Simulation summary

PBEsol on HSE06 geometries gives Os on Mg's site in MgO (Fm-3m) (charge -1, spin 1/2, about D4h symmetry) a total magnesium spin population of 0.15 electrons, a total oxygen spin population of 0.32 electrons and a total osmium spin population of 0.53 electrons.